{"formula": "a free-standing (111) film of 5 cation layers cut from monoclinic (P21/c) HfO2", "case": "with 1 × (O added as a peroxide) on each face per 49 Å² cell", "xc": "one-shot HSE06 on r²SCAN+rVV10 orbitals and geometries", "remark": "not checked against measurements", "γ_surf (mean of both faces, relative to the crystal and free O2 at 0 K) [J m-2]": 1.52, "relative energy (references: bulk monoclinic P21/c and free O2, 0 K) [meV per cation]": 460.7, "E_ads per O bound as peroxide (vs. bare film + O2, negative if favorable) [eV]": 0.510, "IP − IP_bare (each from the bulk valence band edge and averaged over both faces) [eV]": 0.22}
{"formula": "a free-standing (010) film of 5 cation layers cut from monoclinic (P21/c) ZrO2", "case": "bare", "xc": "r²SCAN+rVV10", "remark": "not checked against measurements; it may have no barrier to the lower form; only metastable", "γ_surf (mean of both faces) [J m-2]": 1.96, "E_rel (reference: bulk monoclinic P21/c) [meV per cation]": 656.4, "E − E_min (E_min: lowest energy found for this film) [meV per cation]": 118, "magnitude of the vacuum-level step across the film [eV]": 0.16}
{"formula": "m-Hf0.5Zr0.5O2 (100) slab in vacuum (P21/c, 6 cation layers)", "case": "alternating Hf and Zr planes, 2 O replaced by NH per 27 Å² cell on each surface", "xc": "r²SCAN on r²SCAN+rVV10 geometries", "remark": "not checked against measurements", "γ_surf (mean of both faces, relative to the crystal and free NH3 and H2O at 0 K) [J m-2]": 2.89, "excess energy over the bulk monoclinic (P21/c) polymorph and free NH3 and H2O molecules at 0 K [meV per cation]": 824.1, "reaction energy ΔE per replacement of O with NH on the pristine film, consuming NH3 and releasing H2O (negative if favourable) [eV]": 0.900}